Simulation summary

rev-vdW-DF2 run on IrCl(CO)2* dissociation into IrCl(CO)* and CO* on Ir(111) finished: Ir-C distance in the transition state (breaking bond) = 3.17 Å, magnitude of the transition state's imaginary frequency (rigid slab) = 123 cm-1, net Bader charge on the adsorbate in the transition state = -0.28 e, zero-point correction to the forward barrier = -0.02 eV